First-principles data

* amorphous In-Ga oxide (In:Ga = 2:1), O atom (of a hydroxyl; neighbours In at 2.10 Å (which has 6 O), In at 2.12 Å (6 O); H at 0.982 Å; 0.98 Å from the defect) at interstitial H (charge +1; as a hydroxyl; nearest metals In at 2.5 Å, In at 2.5 Å, In at 2.6 Å, In at 2.9 Å and Ga at 3.0 Å): HSE06 ΔSCF on r2SCAN geometries (remark: a learned potential made the glass; without the cell's charged background, about 0.2 eV higher per unit of positive charge) core-level O 1s binding-energy shift (relative to its element's mean in the defect-free film) 0.88 eV
* Al2O3/In0.5Ga0.5As(001) stack (cation-terminated substrate), O atom (bonded to 3 Al at 1.76 to 1.84 Å; 3.4 Å from the defect's centre; 2.3 Å into the amorphous Al2O3 from the interface) at a Ga dangling bond (backed by two As and one O) with added F (charge 0; 0.1 Å into the In0.5Ga0.5As from the interface) in a stack: PBEsol ΔSCF on HSE06 geometries (remark: atoms' shifts narrowly missed their lab check; one small model of the interface; the alloy is an ordered stand-in) core-level O 1s binding-energy shift (relative to the mean line inside the amorphous Al2O3 without the defect) -0.30 eV, initial-state part of the O 1s shift (relative to the mean line inside the amorphous Al2O3 without the defect) -0.16 eV, final-state (screening) part of the O 1s shift (relative to the mean line inside the amorphous Al2O3 without the defect) -0.14 eV
* amorphous In-Zn-O with In:Zn = 2:1, O atom (neighbours Zn at 1.97 Å (which has 4 O), In at 2.15 Å (4 O), In at 2.22 Å (6 O), In at 2.34 Å (6 O); 2.69 Å from the defect) at an O vacancy (charge +2; the missing O was bonded to 3 In; nearest metals In at 2.0 Å, In at 2.5 Å, In at 3.4 Å, In at 3.5 Å and In at 3.7 Å): LAK ΔSCF on r2SCAN geometries (remark: not checked against measurements; a learned potential made the glass; without the cell's charged background, about 0.2 eV higher per unit of positive charge) core-level O 1s binding-energy shift (relative to its element's mean in the defect-free film) 0.36 eV
* amorphous Ga-Zn-O with Ga:Zn = 2:1, random atom, no defects: r2SCAN ΔSCF (remark: not checked against measurements; a learned potential made the glass) core-level O 1s binding-energy shift (relative to its element's mean in the defect-free film, mean over the 4 sites where it's bonded to 1 Ga and 3 Zn) 0.04 eV, core-level Zn 2p binding-energy shift (relative to its element's mean in the defect-free film, mean over 16 sites) -0.06 eV, core-level Zn 2p binding-energy shift (relative to its element's mean in the defect-free film, lowest of 16 sites) -0.30 eV, core-level Zn 2p binding-energy shift (relative to its element's mean in the defect-free film, highest of 16 sites) 0.45 eV, scatter (1σ) of the core-level Zn 2p binding-energy shift (over 16 sites) 0.21 eV
* amorphous Ga-Zn-O with Ga:Zn = 1:1, O atom (neighbours Ga at 1.81 Å (which has 4 O), Zn at 1.85 Å (4 O), Zn at 1.91 Å (4 O)), undefected host, quenched structure no. 8: LAK ΔSCF on r2SCAN geometries (remark: not checked against measurements; a learned potential made the glass) core-level O 1s binding-energy shift (relative to its element's mean in the defect-free film) -0.31 eV
* SiO2/Si(001) structure after nitridation, O atom (bonded to 2 Si at 1.59 to 1.71 Å with an angle of 144°; 3.0 Å from the defect's centre; 1.6 Å into the amorphous SiO2 from the interface) at a regular Si-Si bond with added N (charge -1; 1.0 Å into the Si from the interface) in a stack: r2SCAN ΔSCF on HSE06 geometries (remark: atoms' shifts narrowly missed their lab check; one small model of the interface) core-level O 1s binding-energy shift (relative to the mean line inside the amorphous SiO2 without the defect) -1.82 eV
* In2O3(001) (bixbyite, Ia-3) with an amorphous Al2O3 overlayer, O atom (bonded to 1 Mg at 2.10 Å and 3 In at 2.10 to 2.23 Å; bonded to the added Mg; 2.4 Å into the bixbyite In2O3 from the interface) at Mg on In's site with added H (charge 0; 3.8 Å into the bixbyite In2O3 from the interface) in a stack: HSE06 ΔSCF (remark: atoms' shifts narrowly missed their lab check; one small model of the interface) core-level O 1s binding-energy shift (relative to the same atom without the defect) -0.30 eV
* amorphous HfO2 on amorphous InGaZnO4, O atom (bonded to 1 H at 0.96 Å, 1 In at 2.23 Å and 2 Hf at 2.42 to 2.43 Å; bonded to the added H; 0.6 Å into the amorphous InGaZnO4 from the interface) at interstitial H (charge +1; 1.0 Å into the amorphous InGaZnO4 from the interface) in a stack: HSE06 ΔSCF (remark: atoms' shifts narrowly missed their lab check; one small model of the interface) core-level O 1s binding-energy shift (relative to the mean line inside the amorphous InGaZnO4 without the defect) 0.96 eV
* amorphous Ga-Zn oxide (Ga:Zn = 5:1), O atom (neighbours Ga at 1.84 Å (which has 4 O), Ga at 1.90 Å (5 O), Ga at 1.94 Å (4 O); 1.95 Å from the defect) at an O vacancy with one H 4.0 Å away (charge +1; as H on metal; the missing O was bonded to 3 Ga; the metals nearest to the vacant site are Ga at 1.7 Å, Ga at 2.1 Å, Ga at 2.4 Å, Ga at 3.0 Å and Ga at 3.4 Å): LAK ΔSCF on r2SCAN geometries (remark: not checked against measurements; a learned potential made the glass; includes a lasting rearrangement of the glass; without the cell's charged background, about 0.2 eV higher per unit of positive charge) core-level O 1s binding-energy shift (relative to its element's mean in the defect-free film) 0.27 eV
* amorphous InGaZnO_x (In/Ga/Zn molar ratio 2/1/3), O atom (neighbours Zn at 1.94 Å (which has 5 O), In at 1.98 Å (6 O), In at 2.03 Å (6 O); 2.8 Å from the defect) at interstitial H (charge -1; as H on metal; nearest metals Ga at 1.6 Å, Zn at 1.9 Å, Zn at 3.1 Å, In at 3.2 Å and In at 3.3 Å): HSE06 ΔSCF on r2SCAN geometries (remark: not checked against measurements; a learned potential made the glass; usually not the lowest form at this charge; includes a lasting rearrangement of the glass; without the cell's charged background, about 0.2 eV higher per unit of positive charge) core-level O 1s binding-energy shift (relative to its element's mean in the defect-free film) -0.71 eV
* amorphous In-Ga oxide (In:Ga = 1:2), O atom (of a hydroxyl; neighbours Ga at 1.85 Å (which has 4 O), In at 2.15 Å (6 O); H at 0.974 Å; 0.97 Å from the defect) at interstitial H (charge +1; as a hydroxyl; nearest metals Ga at 2.4 Å, In at 2.6 Å, In at 2.7 Å, In at 3.0 Å and Ga at 3.1 Å): LAK ΔSCF on r2SCAN geometries (remark: a learned potential made the glass; without the cell's charged background, about 0.2 eV higher per unit of positive charge) core-level O 1s binding-energy shift (relative to its element's mean in the defect-free film) 1.93 eV
* amorphous In-Zn-O with In:Zn = 5:1, O atom (neighbours In at 2.04 Å (which has 5 O), In at 2.12 Å (5 O), In at 2.27 Å (6 O), Zn at 2.35 Å (5 O); 2.58 Å from the defect) at an O vacancy (charge +2; the missing O was bonded to 3 In and 1 Zn; nearest metals Zn at 2.1 Å, In at 2.4 Å, In at 2.5 Å, In at 2.6 Å and In at 3.1 Å): LAK ΔSCF on r2SCAN geometries (remark: not checked against measurements; a learned potential made the glass; without the cell's charged background, about 0.2 eV higher per unit of positive charge) core-level O 1s binding-energy shift (relative to its element's mean in the defect-free film) 0.07 eV
* amorphous InGaZnO_x (In/Ga/Zn molar ratio 1/3/6), O atom (of a hydroxyl; neighbours Zn at 2.01 Å (which has 5 O), Ga at 2.06 Å (6 O); H at 0.967 Å; 0.97 Å from the defect) at interstitial H (charge -1; as a hydroxyl; nearest metals Zn at 2.5 Å, Ga at 2.5 Å, Zn at 2.5 Å, Ga at 2.7 Å and Zn at 3.0 Å): r2SCAN ΔSCF (remark: a learned potential made the glass; metals trap two of the electrons, and in HSE06 such forms are almost never as stable as charge +1; includes a lasting rearrangement of the glass; without the cell's charged background, about 0.2 eV higher per unit of positive charge) core-level O 1s binding-energy shift (relative to its element's mean in the defect-free film) 0.61 eV
* HfO2/SiO2 on s-Si0.5Ge0.5(001) (pseudomorphic to Si), O atom (bonded to 2 Si at 1.65 to 1.66 Å with an angle of 139°; 2.3 Å from the defect's centre; 0.1 Å into the Si0.5Ge0.5 from the Si0.5Ge0.5/SiO2 interface at the channel's upper face) at a Si dangling bond (backed by one Ge, one O and one Si) with added Cl (charge 0; 0.2 Å into the Si0.5Ge0.5 from the Si0.5Ge0.5/SiO2 interface at the channel's upper face) in a stack: PBEsol ΔSCF on HSE06 geometries (remark: atoms' shifts narrowly missed their lab check; one small model of the interface; the alloy is an ordered stand-in; includes this model's interface dipole) core-level O 1s binding-energy shift (relative to the mean line inside the amorphous SiO2 on the channel's upper face without the defect) -0.86 eV, initial-state part of the O 1s shift (relative to the mean line inside the amorphous SiO2 on the channel's upper face without the defect) 0.30 eV, final-state (screening) part of the O 1s shift (relative to the mean line inside the amorphous SiO2 on the channel's upper face without the defect) -1.16 eV
* a-HfO2-coated a-InGaZn4O7, O atom (bonded to 1 H at 0.98 Å, 1 Ga at 1.87 Å, 1 Zn at 2.22 Å and 1 In at 2.30 Å; bonded to the added H; 2.3 Å into the amorphous InGaZn4O7 from the interface) at a Zn vacancy with added H (charge +2; spin moment 1 μB; 2.5 Å into the amorphous InGaZn4O7 from the interface) in a stack: HSE06 ΔSCF (remark: atoms' shifts narrowly missed their lab check; one small model of the interface; the mean of any spin-split line; includes a wider rearrangement of the stack; atoms move off their sites; the passivant doesn't stay bonded at the defect) core-level O 1s binding-energy shift (relative to the same atom without the defect) 1.75 eV
* Al2O3 on GaN(0001), O atom (bonded to 3 Al at 1.73 to 1.90 Å; 4.3 Å from the defect's centre; 2.9 Å into the amorphous Al2O3 from the interface at the Ga face (0001) of GaN) at interstitial H (charge -1; 3.3 Å into the amorphous Al2O3 from the interface at the Ga face (0001) of GaN) in a stack: HSE06 ΔSCF (remark: atoms' shifts narrowly missed their lab check; one small model of the interface; the glass has partly ordered; includes a wider rearrangement of the stack) core-level O 1s binding-energy shift (relative to the same atom without the defect) -0.09 eV